{"formula": "Ni3O4", "sg": "Cmmm", "xc": "r²SCAN+U", "volume [Å³/atom]": 10}
{"formula": "Li2B2Se5", "sg": "Cmcm", "case": "(110) slab", "xc": "r²SCAN+rVV10", "surface energy [J/m2]": 0.2}